DFT results

| formula | symmetry | case | method | volume [Å³/atom] |
|---|---|---|---|---|
| Sc$_2$AlN$_3$ | P$\bar{3}$m1 | -1% (0001) biaxial strain | r²SCAN | 10.2 |